{"formula": "NbHf₂TiO₈", "sg": "#8", "case": "uniaxial strain ∥ [001]: +1.2%", "xc": "PBEsol", "average volume per atom [Å³/atom]": 13.0}